Calculated properties

Crystal & Symmetry & Method & Shear modulus [GPa] & Young's modulus [GPa] \\
\hline
orthorhombic Co2 Si5 Zr1 & Cmmm & DFT-PBE & 91 & 228 \\